Simulation summary

Co$_{2}$VTe$_{2}$ (space group Pnma)
functional: r2SCAN+rVV10
remark: the magnetic order is undecided
maximum local magnetic moment: 1.17 μB
magnetization: 0.00 T
spin polarization ratio at the Fermi energy (absolute value): 0.00 %

Lu$_{3}$PtAl$_{3}$Ge$_{2}$ (space group P$\bar{6}$2m)
functional: r²SCAN
theoretical density: 9.35 g/cm^3
energy relative to competing phases: -31 meV/atom
atomisation energy per atom: 5.08 eV per atom
electronic DOS g(E$_{F}$): 0.38 per eV per atom

Mg$_{36}$FeIr$_{17}$ (space group P4/mmm), NM calculation
functional: r²SCAN
theoretical density: 7.83 g/cm^3
atomisation energy per atom: 3.77 eV per atom
electronic DOS g(E$_{F}$): 0.33 per eV per atom

HoRh2Sn (space group I4/mmm), (213) surface
functional: r²SCAN
workfunction: 3.40 eV